DFT results

GaGeSb in R-3m, no. 166 by PBEsol+D3(BJ) => D(E) averaged from about 0.2 eV below to about 0.2 eV above EF 0.116 states/eV per atom
V2NbC2 in C2/c by TM => D(E) averaged from about 0.2 eV below to about 0.2 eV above EF 0.540 states/eV per atom
SrMgZnAl2 in I-4m2, no. 119 by WC => D(E) averaged from about 0.2 eV below to about 0.2 eV above EF 0.454 states/eV per atom
In3NAsSb in P3m1, no. 156, +1% axial strain in the [1-100] direction by PBEsol => D(E) averaged from about 0.2 eV below to about 0.2 eV above EF 0.185 states/eV per atom, elastic strain energy 0.196 meV per atom, applied uniaxial stress (σ > 0 for tension) 0.344 GPa